Calculated properties

Compound  Space group  Case  Method  Result
MgMo2Si2  P4/mbm  (100) surface, 6.6 Å film  HSE  work function 4.18 eV
CdZn3Se2Te2  P3m1  (11-20) surface, 4.2 Å film  r2SCAN+D3(BJ)-ATM  electron affinity 3.04 eV
CaTl3  Pm-3m  -  mBEEF  density of states within about 0.2 eV of the Fermi level 0.518 states/eV per atom; mean Fermi velocity 9.306 10⁵ m/s
KHfBr2Cl  Cmcm  -  r²SCAN  volume 28.8 Å³ per atom